Simulation summary

RbLiNp<sub>2</sub>S<sub>4</sub> in Cmcm by DFT-r2SCAN -> nearest neighbours (Li–S) 2.39 Å, nearest neighbours (Np–S) 2.81 Å, nearest neighbours (Rb–S) 3.33 Å
LuPuO<sub>4</sub> in P4/mmm by r2SCAN+U -> nearest neighbours (Pu–O) 2.26 Å, nearest neighbours (Lu–O) 2.30 Å
La<sub>7</sub>SiBi<sub>2</sub>N<sub>2</sub> in I4/mmm by r2SCAN+rVV10 -> nearest neighbours (La–N) 2.42 Å, nearest neighbours (La–Si) 3.40 Å, nearest neighbours (La–Bi) 3.42 Å
MnGa<sub>2</sub>Br<sub>4</sub>Cl<sub>4</sub> in C2/m by r2SCAN+U+rVV10 -> nearest neighbours (Ga–Cl) 2.23 Å, nearest neighbours (Ga–Br) 2.28 Å, nearest neighbours (Mn–Cl) 2.54 Å
Co<sub>3</sub>Te<sub>2</sub>Se<sub>2</sub> in C2/m by DFT-r2SCAN -> nearest neighbours (Co–Se) 2.35 Å, nearest neighbours (Co–Te) 2.61 Å
Ba2Ca2Au3 in C2/m by DFT-r2SCAN -> nearest neighbours (Au–Au) 2.82 Å, nearest neighbours (Ca–Au) 2.93 Å, nearest neighbours (Ba–Au) 3.36 Å
KBaPdH<sub>3</sub> in P6<sub>3</sub>/mmc by DFT-r2SCAN -> nearest neighbours (Pd–H) 1.70 Å, nearest neighbours (K–H) 2.54 Å, nearest neighbours (Ba–Pd) 3.13 Å
CsNp(PO4)2 in P-3 by r2SCAN+U -> nearest neighbours (P–O) 1.48 Å, nearest neighbours (Np–O) 2.14 Å, nearest neighbours (Cs–O) 3.22 Å
Ba<sub>2</sub>CdTe<sub>2</sub>F<sub>2</sub> in P-4m2 by r2SCAN+rVV10 -> nearest neighbours (Ba–F) 2.65 Å, nearest neighbours (Cd–Te) 2.84 Å
Ag<sub>5</sub>Sc<sub>2</sub>Cl<sub>12</sub> in C2/m by r2SCAN+rVV10 -> nearest neighbours (Sc–Cl) 2.45 Å, nearest neighbours (Ag–Cl) 2.49 Å
Mn<sub>2</sub>P<sub>5</sub>O<sub>16</sub> in P2/c by r2SCAN+U -> nearest neighbours (P–O) 1.49 Å, nearest neighbours (Mn–O) 1.87 Å
Sc<sub>4</sub>Ni<sub>3</sub>Al<sub>16</sub> in P4/mmm by DFT-r2SCAN -> nearest neighbours (Ni–Al) 2.31 Å, nearest neighbours (Al–Al) 2.63 Å, nearest neighbours (Sc–Al) 2.91 Å
C<sub>12</sub>H<sub>16</sub>O<sub>4</sub> in P-1 by r2SCAN+rVV10 -> nearest neighbours (C–H) 1.09 Å, nearest neighbours (C–O) 1.22 Å
K<sub>2</sub>CuAsBr<sub>6</sub> in Fm-3m by r2SCAN+rVV10 -> nearest neighbours (Cu–Br) 2.58 Å, nearest neighbours (As–Br) 2.65 Å, nearest neighbours (K–Br) 3.70 Å
Ag<sub>7</sub>Zn<sub>2</sub>Ga<sub>3</sub> in P2/m by DFT-r2SCAN -> nearest neighbours (Ag–Zn) 2.65 Å, nearest neighbours (Ag–Ag) 2.66 Å, nearest neighbours (Ag–Ga) 2.76 Å
Mn2PdTe4 in Fd-3m by r2SCAN+rVV10 -> nearest neighbours (Pd–Te) 2.60 Å, nearest neighbours (Mn–Te) 2.73 Å
Ba4AuI2Br in P2/m by r2SCAN+rVV10 -> nearest neighbours (Ba–Au) 3.23 Å, nearest neighbours (Ba–Br) 3.36 Å, nearest neighbours (Ba–I) 3.52 Å
C<sub>19</sub>H<sub>14</sub>N<sub>4</sub>OS in P-1 by r2SCAN+rVV10 -> nearest neighbours (C–H) 1.08 Å, nearest neighbours (C–O) 1.23 Å, nearest neighbours (C–N) 1.33 Å, nearest neighbours (N–N) 1.35 Å, nearest neighbours (C–C) 1.38 Å, nearest neighbours (C–S) 1.73 Å
Sr2Ni2Ge2N in C2/m by DFT-r2SCAN -> nearest neighbours (Ni–N) 1.75 Å, nearest neighbours (Ni–Ge) 2.35 Å, nearest neighbours (Sr–N) 2.70 Å
Na3Sr2WO6 in C2/m by r2SCAN+U -> nearest neighbours (W–O) 1.93 Å, nearest neighbours (Na–O) 2.37 Å, nearest neighbours (Sr–O) 2.46 Å
La4IrTe2S in P2/m by r2SCAN+rVV10 -> nearest neighbours (La–Ir) 2.86 Å, nearest neighbours (La–S) 2.97 Å, nearest neighbours (La–Te) 3.22 Å
Tl<sub>2</sub>BaPaCl<sub>8</sub> in Pmmm by r2SCAN+rVV10 -> nearest neighbours (Pa–Cl) 2.72 Å, nearest neighbours (Ba–Cl) 3.09 Å, nearest neighbours (Tl–Cl) 3.09 Å
SrZnCr(PO4)2 in P-1 by r2SCAN+U -> nearest neighbours (P–O) 1.51 Å, nearest neighbours (Zn–O) 1.95 Å, nearest neighbours (Cr–O) 2.00 Å, nearest neighbours (Sr–O) 2.51 Å
Rh<sub>2</sub>InAl in P4/mmm by DFT-r2SCAN -> nearest neighbours (Rh–Al) 2.58 Å, nearest neighbours (Rh–In) 2.80 Å
TaPd<sub>2</sub>Ag in P4/mmm by DFT-r2SCAN -> nearest neighbours (Ta–Pd) 2.77 Å, nearest neighbours (Ag–Ag) 2.87 Å
LaRhPtAl2 in P4/nmm by DFT-r2SCAN -> nearest neighbours (Rh–Al) 2.47 Å, nearest neighbours (Pt–Al) 2.53 Å, nearest neighbours (La–Rh) 3.25 Å
Zn<sub>7</sub>Al in Fm-3m by DFT-r2SCAN -> nearest neighbours (Zn–Al) 2.74 Å, nearest neighbours (Zn–Zn) 2.74 Å
La(CO3)F in P-62m by DFT-r2SCAN -> nearest neighbours (C–O) 1.28 Å, nearest neighbours (La–F) 2.37 Å
RaCd<sub>2</sub>P<sub>2</sub> in P-3m1 by r2SCAN+rVV10 -> nearest neighbours (Cd–P) 2.67 Å, nearest neighbours (Ra–P) 3.33 Å
Na3Sc2InS6 in C2/m by DFT-r2SCAN -> nearest neighbours (Sc–S) 2.61 Å, nearest neighbours (In–S) 2.64 Å, nearest neighbours (Na–S) 2.84 Å
Rb3Sm2TmTe6 in C2/m by r2SCAN+rVV10 -> nearest neighbours (Tm–Te) 3.07 Å, nearest neighbours (Sm–Te) 3.14 Å, nearest neighbours (Rb–Te) 3.60 Å
NbNi<sub>3</sub>Pd<sub>2</sub> in Cmmm by DFT-r2SCAN -> nearest neighbours (Nb–Ni) 2.59 Å, nearest neighbours (Ni–Pd) 2.59 Å